Computed values

Cs₂NaCmBr₆ [Fm3̄m] was studied in r²SCAN+rVV10, where its mean net atomic charge of Cs from Bader analysis equals 0.88 e, its mean net atomic charge of Na from Bader analysis equals 0.87 e, its ⟨q_Bader⟩(Cm) equals 1.92 e and its mean net atomic charge of Br from Bader analysis equals -0.76 e.
Within DFT (r2SCAN), Pt₃RuLa₂As₄ [P4̄m2] is found to have a mean net atomic charge of La from Bader analysis of 1.64 e, a mean net atomic charge of Ru from Bader analysis of -0.24 e, a mean net atomic charge of Pt from Bader analysis of -0.83 e and a mean net atomic charge of As from Bader analysis of -0.14 e.
AlGa₂RhSc₄ [R3̄m] was studied in DFT (r2SCAN), where its mean net atomic charge of Sc from Bader analysis equals 1.44 e, its mean net atomic charge of Rh from Bader analysis equals -2.01 e, its mean net atomic charge of Ga from Bader analysis equals -1.32 e and its mean net atomic charge of Al from Bader analysis equals -1.13 e.
Ca3AuSn3Ge2 [P-62m] was studied in DFT (r2SCAN), where its mean net atomic charge of Ca from Bader analysis equals 1.39 e, its mean net atomic charge of Au from Bader analysis equals -1.10 e, its mean net atomic charge of Sn from Bader analysis equals -0.19 e and its mean net atomic charge of Ge from Bader analysis equals -1.24 e.
Within DFT (r2SCAN), InAu₂Mg₈ [Imm2] is found to have a mean net atomic charge of Mg from Bader analysis of 1.42 e, a mean net atomic charge of Au from Bader analysis of -4.00 e and a mean net atomic charge of In from Bader analysis of -3.36 e.
La2Au4Ge3Bi [P-4m2] was studied in DFT (r2SCAN), where its mean net atomic charge of La from Bader analysis equals 1.66 e, its mean net atomic charge of Au from Bader analysis equals -0.87 e, its mean net atomic charge of Ge from Bader analysis equals 0.00 e and its mean net atomic charge of Bi from Bader analysis equals 0.17 e.
Within DFT (r2SCAN), TiCa₄N₄ [P1̄] is found to have a mean net atomic charge of Ca from Bader analysis of 1.43 e, a mean net atomic charge of Ti from Bader analysis of 1.91 e and a mean net atomic charge of N from Bader analysis of -1.90 e.
Zn₉AgRh₂ [P4/mmm] was studied in DFT (r2SCAN), where its mean net atomic charge of Rh from Bader analysis equals -0.69 e, its mean net atomic charge of Ag from Bader analysis equals -0.35 e and its mean net atomic charge of Zn from Bader analysis equals 0.19 e.
Within DFT (r2SCAN), Ga₄YCa [I4̄m2] is found to have a mean net atomic charge of Ca from Bader analysis of 1.38 e, a mean net atomic charge of Y from Bader analysis of 1.65 e and a mean net atomic charge of Ga from Bader analysis of -0.76 e.
Within DFT (r2SCAN), InNi₁₂Sb₃ [P4/mmm] is found to have a mean net atomic charge of Ni from Bader analysis of -0.13 e, a mean net atomic charge of In from Bader analysis of 0.53 e and a mean net atomic charge of Sb from Bader analysis of 0.34 e.
Within DFT (r2SCAN), Ca₃Ge₂ [P4/mbm] is found to have a mean net atomic charge of Ca from Bader analysis of 1.27 e and a mean net atomic charge of Ge from Bader analysis of -1.82 e.
Within r²SCAN+U, VTaAm₂O₆ [P2₁/c] is found to have a mean net atomic charge of Am from Bader analysis of 1.85 e, a mean net atomic charge of Ta from Bader analysis of 2.90 e, a mean net atomic charge of V from Bader analysis of 1.58 e and a mean net atomic charge of O from Bader analysis of -1.36 e.